First-principles data

crystal, symmetry, functional, smallest first-neighbour distance of hafnium [angstrom], longest Hf bond length in the first coordination shell [angstrom]
Hf2ZrS2Se4, C2/m, r2SCAN+D3(BJ), 2.541, 2.673
Ca2Hf3O8, C2/m, DFT (r2SCAN), 2.030, 2.193